Simulation summary

Within r2SCAN+rVV10, tetragonal (P42/nmc) ZrO2 with Ca on 6.25% of the cation sites and Ta on 12.5% of the cation sites (stress-free, one quasi-random Zr26Ta4Ca2O64 cell) (remark: this method missed its lab check; the cell is held, and may deform if free; linear only in small fields; functionals disagree widely) is found to have a mean static permittivity (at fixed strain) of 63.5, a lowest principal static permittivity (at fixed strain) of 21.2, a middle principal static permittivity (at fixed strain) of 64.9 and a highest principal static permittivity (at fixed strain) of 104.4.